PBEsol run on orthorhombic strontium molybdenum trioxide, -0.75% [001] uniaxial strain finished: lattice constant a = 5.608 Å, b-axis lattice constant = 7.909 Å, lattice parameter c = 5.546 Å, calculated density = 6.253 g/cm^3, average nearest-neighbor distance ⟨d_NN⟩ = 2.126 Å, minimum distance from Mo to its nearest neighbors = 1.972 Å [measured: unstrained SrMoO3 (cubic perovskite, Pm-3m): density = 6.127 g/cm³ (theoretical density)]
r2SCAN run on Hf6InGaN (P3m1) finished: formation energy from the elements = -0.6 eV/atom
r2SCAN+D4 run on C15H30InN3O3S3 (P-1), at 1.5 GPa (remark: doubtful) finished: hole effective mass m_h* harmonically averaged over directions = 5.255 m_e
LDA run on TiFeGa (I4mm) finished: net magnetization = 0.3 μB per atom
HSE06+D3 run on Sc2H2FBr3 (P3m1), [11-20]–[0001] shear strain: +4.5% finished: calculated minimum direct band gap = 4.114 eV, E_strained − E_unstrained = 0.542 meV per atom, stress in shear = 0.165 GPa
r2SCAN run on PtFeP2 (P21/m), with the lattice vectors of RuFeP2 finished: average DOS within approximately ±0.2 eV of the Fermi level = 0.500 states/eV per atom
PET-OMat-S (machine-learned potential) run on V4W (I4/m) finished: G_Hill = 29.40 GPa, VRH Young's modulus = 83.82 GPa, elastic tensor component C11 = 237.3 GPa, elastic tensor component C12 = 176.5 GPa, elastic tensor component C13 = 148.9 GPa, elastic tensor component C33 = 269.2 GPa
PET-OMat-S (machine-learned potential) run on ordered Ta0.5Nb0.5WCo4 (P3m1), -1.5% [1-100] uniaxial strain finished: E_strained − E_unstrained = 2.719 meV per atom, stress along the uniaxial loading direction (positive for tension) = -4.786 GPa
PET-OMat-S (machine-learned potential) run on MgCo6GaC2 (Fm-3m), -3% uniaxial strain along [111] finished: E_strained − E_unstrained = 7.014 meV per atom, stress along the uniaxial loading direction (positive for tension) = -7.099 GPa
r2SCAN run on Li2MgY3S6 (C2/m), +1.5% shear strain between [001] and [010] finished: calculated energy band gap = 0.0 eV
r2SCAN run on Fe5Cu2Ni (R-3m) finished: net magnetization = 1.9 μB per atom
PBEsol run on Cd2MgSSe2 (P-3m1) finished: transverse acoustic velocity v_T in polycrystalline form = 2.535 km s⁻¹, θ_D^el = 305.8 K